First-principles data

[DD-RSH-CAM] rhombohedral BaO₃Ti, substitutional Nb on the Ba site: r_min(Nb–O), charge state q = +3 = 1.90 Å, displacement of Nb from the lattice site in charge state +3 = 1.07 Å, r_min(Nb–O), charge state q = +2 = 1.95 Å, displacement of Nb from the lattice site in charge state +2 = 1.01 Å, r_min(Nb–O), charge state q = +1 = 1.94 Å, displacement of Nb from the lattice site in charge state +1 = 1.12 Å